Task: estimate the PBEsol result for the point defect F_i[0] in yttrium niobate (YNbO4) in P2/c (24-atom simulation cell) (remark: doubtful: the moment doesn't fit the electron count, so bands are partly filled on this k-mesh).
Answer: cell spin magnetic moment 0.783 μ_B and largest single-site spin moment (m_max) 0.126 μ_B